crystal & functional & remark & rate per path of hopping in the easiest direction (25 °C) [s⁻¹] & rate per path of hopping in the easiest direction (100 °C) [s⁻¹] \\
\hline
Ru/Co(10$\bar{1}$0) (single adatom) & transition-state theory on r2SCAN+rVV10 with RPBE's prefactor & this method missed its lab check on barriers & 3.2e+10 & 7.7e+10 \\